DFT results

PBE0-D3(BJ)//ωB97X-D3(BJ) run on InS(g) + e⁻ → In⁻(g) + S(g) (remark: not checked against measurements; an atom's spin-orbit lowering may be too small) finished: thermochemical threshold at 0 K = 2.71 eV